Calculated properties

| Formula | Symmetry | System | Method | Remark | Result |
|---|---|---|---|---|---|
| AlClBr2 | P1 | - | rVV10 | doubtful: it relaxed to a cell whose proportions differ from the given one's by over 8% | lowest ω_opt(Γ) (< 0 if imaginary) 71.23 cm^-1 |
| MgSc2Zr | P4/mmm | - | PBEsol | - | lowest ω_opt(Γ) (< 0 if imaginary) 140.5 cm^-1 |
| Ba2LaBiO6 | C2/m | - | HSE12 | - | lowest ω_opt(Γ) (< 0 if imaginary) 55.27 cm^-1 |
| Ga2B3P5 | Imm2 | - | r2SCAN | - | lowest ω_opt(Γ) (< 0 if imaginary) 97.79 cm^-1; average lattice thermal conductivity at 300 K 51.35 W/m·K; isotropic average of the lattice thermal conductivity tensor at 300 K in the absence of isotopic disorder 54.66 W/m·K |
| Ca2AuBi | Fm-3m | -2.25% biaxial strain in the (001) plane | PBEsol | - | lowest ω_opt(Γ) (< 0 if imaginary) 32.53 cm^-1 |
| Sc6Al2NO | Fm-3m | - | HSE06 | - | lowest ω_opt(Γ) (< 0 if imaginary) 124.5 cm^-1 |
| CaPtPb2O6 | Cmmm | - | HSE06 | - | lowest ω_opt(Γ) (< 0 if imaginary) 76.61 cm^-1 |
| ZnNbF6 | P312 | - | PBEsol | - | lowest ω_opt(Γ) (< 0 if imaginary) 107.2 cm^-1 |
| Ba2HfSe4 | I4/mmm | ε_biax = +1.5% in the (001) plane, all other strains zero | PBEsol+D3(BJ) | - | lowest ω_opt(Γ) (< 0 if imaginary) -33.55 cm^-1 |
| InGa3Te2S2 | P3m1 | shear strain of +1.12% between the [1-100] and [11-20] directions | PET-MAD-S 1.6+D3(BJ) (machine-learned potential) | - | lowest ω_opt(Γ) (< 0 if imaginary) 20.88 cm^-1 |
| LaZnGa | P63/mmc | - | HSE06 | - | lowest ω_opt(Γ) (< 0 if imaginary) -123.0 cm^-1 |
| AlAuOSe | Cmme | - | HSE06 | - | lowest ω_opt(Γ) (< 0 if imaginary) -153.6 cm^-1 |